Computed values

Formula; Space group; measured; Theory; Theoretical band gap [eV]
Ca1 Mn1 Te2; R-3m; -; DFT (r2SCAN); 1.3
Sr3W2O9; R-3c; -; hybrid DFT (HSE06); 4.9
Cu3 S1 Se3 Ta1; R3m; -; hybrid DFT (HSE06); 2.5
Cu2 Sn1 Th2; P4/mbm; -; DFT (r2SCAN); 0.0
Ge1 O3 Sn1; R-3; -; HSE06+D3; 2.6
Be1 Se2 Zn1; I-42d; -; hybrid DFT (HSE06); 3.6
Ge2 Te4 Zr5; R-3m; -; r2SCAN+D4; 0.0
Bi2 O5 Si1; Cmc2_1; -; DD-r2SCANH with spin-orbit coupling; 4.5
Al1 Gd2 Ni2; Immm; -; DFT (r2SCAN); 0.0
GaF3; R-3c; band gap = 9.8 eV; hybrid DFT (HSE06); 7.8
Li6 Mg1 Pd12; R-3; -; r2SCAN+rVV10; 0.0
F6 Mo1 Tl2; P-3m1; -; r2SCAN+U; 1.8
Ag1 Co4 In1 Se8; F-43m; -; hybrid DFT (HSE06); 0.9
B3 CaSe; -; CaSe (NaCl type, Fm-3m): band gap = 3.85 eV (single crystal, 2 K, indirect, X conduction band to Γ valence band); hybrid DFT (HSE06); 4.1
Mg2ZnBN3; P63/mmc; -; hybrid DFT (HSE06); 2.1
Al1 La3 O6; Cmc2_1; -; hybrid DFT (HSE06); 5.8
V2SnC MAX phase; P63/mmc; -; DFT (r2SCAN); 0.0
Ga1 La1 Te2; Cmcm; -; hybrid DFT (HSE06); 0.0
ScGa7N8; Cm; -; DFT (r2SCAN); 2.6
MgHg3Se4; P-43m; -; hybrid DFT (HSE06); 0.7
Zn3TeSe2; Cc; -; hybrid DFT (HSE06); 2.1
Lu1 O6 Ta1 Ti1; P2_1/c; -; hybrid DFT (HSE06); 5.3
CuMgInTe3; C2221; -; hybrid DFT (HSE06); 1.5
Hg2GeSiP4; I-4; -; r2SCANh; 1.5